Simulation summary

MoTa5 (space group P4/mmm) by r2SCAN, at 300 K with vibrations -> mean atomic volume at T = 300 K (r²SCAN, lattice vibrations included) 17.69 Å3/atom
AgBaP(10-12) surface (space group P6_3/mmc) by r2SCAN+rVV10 -> ionization energy 3.1 eV
B2 RhMg by linear response in r2SCAN -> r2SCAN electron-phonon coupling constant λ including any spin-orbit correction 0.18
FeMnB(101) surface (space group C2/m) by DFT-r2SCAN -> work function Φ 4.0 eV
tellurobismuthite (Bi2Te3) by r2SCAN+rVV10 -> magnetization M 0.0 μB per atom
pyrochlore Hf2Y2O7 by Boltzmann equation in r2SCAN -> average phonon linewidth-to-frequency ratio at 300 K from the Boltzmann transport equation with r2SCAN 15.57 %
CrTa2B2 (space group P4/mbm) by the Boltzmann equation for a metal (r2SCAN, scaled by Ziman's formula, with PBEsol's spin-orbit correction) -> electrical resistivity due to phonon scattering at 77 K in the Ziman approximation, using r2SCAN with any correction for spin-orbit interaction 3.54 μΩ-cm
ω-Hf(11-20) surface by DFT-r2SCAN -> work function Φ 4.3 eV [expt.: Hf (hcp, P63/mmc): work function = 3.9 eV (photoemission)]
Ni13Co3(001) surface (space group Amm2) by r2SCAN+rVV10 -> γ_surf 2.6 J m-2
Bi6SeO12(21-34) surface (space group R-3) by DFT-r2SCAN -> γ_surf 0.4 J m-2
stannite CdCu2GeS4(001) surface by DFT-r2SCAN -> γ_surf 0.4 J m-2
Mo2Ba3O9 (space group R-3c) by r2SCAN+rVV10 -> formation energy from the elements -2.9 eV atom⁻¹
BaSnP2O8 (space group C2/m) by DFT-r2SCAN -> magnetization M 0.0 μB per atom
Sn2BaP2 (space group R-3m), temperature: 300 by HSE06+D3 -> 4ph share of the total scattering rate of heat-carrying phonons at 300 K (HSE06 phonon BTE) 18.5 %, HSE06 BTE mean free path Λ_50 at 50% thermal conductivity accumulation at 300 K 38.1 nm
Cs3Ni2F7 (space group I4/mmm) by r2SCAN+U -> magnetization M 0.0 μB per atom
InZnAsS (space group R3m) by DFT-HSE06 -> computed E_g^dir 0.90 eV
Nb3WSe2S6 (space group Imm2) by DFT-r2SCAN -> polarised reflectance contrast ΔR at 633 nm 8 points
Gd6TeO12 (space group R-3) by Boltzmann equation in r2SCAN -> proportion of κ_L due to wave-like phonon tunnelling at 300 K (Boltzmann equation, r2SCAN) 7.00 %, mean relative phonon linewidth at 300 K (r2SCAN) 1.9 %
Rh2Hf (space group Cmmm) by DFT-r2SCAN -> cell volume per atom 16 Å3/atom
Co6Ti2C (space group Fm-3m) by DFT-r2SCAN -> cell volume per atom 11 Å3/atom
Sc4GeTe3 (space group Cmmm) by r2SCAN, with independent particles -> 365 nm k value of the film 1.49, refractive index n of the film at 365 nm 2.93
CdBeS2 (space group Pna21) by DFT-HSE06 -> computed E_g^dir 3.60 eV
Pd4Ca2As3(114) surface (space group I-4m2) by DFT-r2SCAN -> γ_surf 0.9 J m-2
MgTm2Ge2(211) surface (space group P4/mbm) by DFT-r2SCAN -> γ_surf 1.3 J m-2
TlPd2Ac (space group Pmma) by r2SCAN, with independent particles -> 248 nm k value of the film 1.94, refractive index n of the film at 248 nm 1.43
Rh4ZnSi2 (space group C2/m) by DFT-r2SCAN -> magnetization M 0.0 μB per atom
orthorhombic TaBiO4 by r2SCAN with independent particles and HSE06's gap, at long wavelengths -> long-wavelength birefringence in the independent-particle approximation 0.032, independent-particle refractive index in the long-wavelength limit 2.23
Co6Zr2C(100) surface (space group Fm-3m) by DFT-r2SCAN -> γ_surf 2.4 J m-2
LaLuO3 (space group Pnma) by DFT-r2SCAN -> lattice thermal conductivity along the most conductive direction at 300 K (BTE, r2SCAN) 2.93 W/mK
BiTi2 (space group I4/mmm), no spin by r2SCAN+rVV10 -> computed bandgap 0.0 eV
beta-InSe by DD-r2SCANH with spin-orbit coupling -> energy by which the lowest direct gap exceeds the band gap with the DD-r2SCANH functional 0.00 eV
antiperovskite PbNd3N (space group Pm-3m) by DFT-r2SCAN -> modulus of rigidity (G) 51 GPa, Young's modulus 126 GPa